Task: estimate the HSEsol result for the (110) surface of PbBiO2Cl in Cmcm (10.2 Å film).
Answer: electron affinity 2.8 eV

Task: estimate the HISS+SOC result for a substitutional Zn impurity at the Cd site (Zn_Cd) in orthorhombic MgCd2HgTe4 in Amm2 (1 out of 8).
Answer: calculated widest gap near the Fermi level 1.196 eV and calculated gap between filled and empty levels 1.196 eV

Task: estimate the WC result for SrNi2F6 in P-31m (remark: doubtful).
Answer: electron effective mass 4.97 electron masses

Q: What does PET-OMat-S (machine-learned potential) give for hexagonal Mg3Pd2Ag3 in P-62m?
A: The formation energy is -0.4 eV per atom.

Task: estimate the DFT-r2SCAN result for orthorhombic MgSc6Ir5 in Immm.
Answer: lattice constant a 4.605 Å, lattice constant b 6.439 Å, lattice constant c 13.87 Å, density 10.14 g/cm³, mean distance to the nearest neighbour 2.787 Å and shortest distance between two atoms 2.770 Å

Task: estimate the DFT-HSE06 result for orthorhombic Ti2Ga in Cmcm.
Answer: density of states within about 0.2 eV of the Fermi level 0.515 states/eV per atom

Q: What does DFT-HSE06 give for a neutral La vacancy defect (Vac_La) in tetragonal BaMg3La2 in P4/mmm (calculated in a cell of 24 atoms)?
A: The density of states within about 0.4 eV of the Fermi level is 0.869 states/eV per atom.

Q: What does DFT-PBEsol give for the (110) surface of VSnS4 in Imma (4.9 Å film)?
A: The surface energy is 0.2 J/m².

Q: What does DFT-PBEsol give for the (110) surface of Gd2Ge2O7 in C2/m (16.6 Å film)?
A: The magnetic moment is 1.3 μB per atom.

Q: What does optPBE-vdW give for a neutral As vacancy in CaCu6As2 in P4/mmm (36-atom cell)?
A: The density of states within about 0.4 eV of the Fermi level is 0.311 states/eV per atom.

Q: What does DFT (LDA) give for a substitutional Hf impurity at the Sc site (Hf_Sc) in tetragonal Cs2ScCl5 in P4/mmm (1 out of 4)?
A: The calculated widest gap near the Fermi level is 3.402 eV and the calculated gap between filled and empty levels is 0.000 eV.

Task: estimate the DFT-PBEsol result for a neutral Tl vacancy defect (Vac_Tl) in orthorhombic Tl2Au4S3 in Pmmn (36-atom simulation cell, with respect to the elemental phases).
Answer: formation energy 1.4 eV

Task: estimate the DFT-PBEsol result for hexagonal La6ZnBi2 in P-62m.
Answer: density of states within about 0.4 eV of the Fermi level 1.296 states/eV per atom

Task: estimate the PET-OMat-S (machine-learned potential) result for a neutral Mo vacancy defect (Vac_Mo) in trigonal Ta2W3MoN6 in P3m1 (48-atom simulation cell, with respect to the elemental phases).
Answer: formation energy 1.3 eV

Task: estimate the DFT-r2SCAN result for the (11-20) surface plane of rhombohedral Li4SrAs2 in R-3m (film 8.7 angstroms in thickness).
Answer: electron affinity 2.4 eV

Q: What does DFT (LDA) give for monoclinic Bi3AsSe3 in P2_1/m?
A: The calculated widest gap near the Fermi level is 0.498 eV and the calculated gap between filled and empty levels is 0.498 eV.

Task: estimate the r2SCAN+D3(BJ) result for monoclinic Ag2InSe2S in Cc.
Answer: density of states within about 0.4 eV of the Fermi level 0.524 states/eV per atom

Task: estimate the DFT-r2SCAN result for a neutral Ti vacancy defect (Vac_Ti) (next to 6 N) in trigonal Ti2W4CN5 in P3m1 (calculated in a cell of 48 atoms).
Answer: mean outward shift of the defect site's first shell of neighbours 0.057 Å and largest shift of a host atom 0.180 Å

Task: estimate the r2SCAN+rVV10 result for a substitutional S impurity at the Br site (S_Br) in orthorhombic KSrBrI2 in Cmcm (doped with 16.7% sulfur).
Answer: net spin moment of the cell 1 μB and largest spin moment on one atom 0.785 μB

Q: What does PBEsol+DMFT give for tetragonal V2MoO6 in P4_2/mnm?
A: The largest lasting moment of a d shell in the paramagnet is 0.574 μB, the largest instantaneous moment of a d shell is 1.649 μB and the mass enhancement of the quasiparticles is 1.719.

Task: estimate the SOGGA result for tetragonal MgLa4Cu in P4/mmm (remark: doubtful: it includes the strain energy of another functional's geometry).
Answer: formation energy 0.0 eV per atom

Task: estimate the DFT-HSE06 result for the (100) surface of CuFeSb in P4/nmm (7.7 Å film).
Answer: work function 4.4 eV

Q: What does DFT-r2SCAN give for a zinc substitutional on boron in a sheet of uranyl metaborate (site fraction 1/6)?
A: The net spin moment of the cell is 1 μB and the largest spin moment on one atom is 0.312 μB.

Q: What does MEAM (force field) give for MnCo4Ni8 in C2/m?
A: The volume is 11 Å³ per atom.